First-principles data

Formula	System	Functional	Minimum N–Ti bond length [angstrom]	Distance from N to its farthest bonded Ti neighbor [angstrom]	N–Si bond length to the adsorbate [angstrom]
bare TiN(100)	surface N atom (bonded to 5 Ti, and to Si of the adsorbate; level with the adsorbate-free surface's top heavy atom) beside intact adsorbed Si2H6, coverage 0.86 per nm²	r2SCAN+rVV10	2.14	2.25	1.75